DFT results

r2SCAN ΔSCF on HSE06 geometries gives an O atom (bonded to 2 Si at 1.64 to 1.65 Å with an angle of 133°; 1.5 Å from the defect's centre; 0.9 Å into the amorphous SiO2 from the interface at the Si face (0001) of 4H-SiC) at an O vacancy with added H (charge -1; 1.6 Å into the amorphous SiO2 from the interface at the Si face (0001) of 4H-SiC) in a stack of nitrided SiO2 on the polar faces of 4H-SiC (remark: atoms' shifts narrowly missed their lab check; one small model of the interface; a lower structure may be missing) an O 1s BE shift vs. the same atom without the defect of -0.65 eV.
HSE06 on r2SCAN+rVV10 geometries gives perovskite SrTiO3 with 2 Bi for Sr and 2 Sc for Ti in 8 formula units (one quasi-random cell, stress-free) (remark: not checked against measurements) an E − 0.75 E(perovskite SrTiO3) − 0.25 E(perovskite BiScO3) of 84.8 meV per formula unit.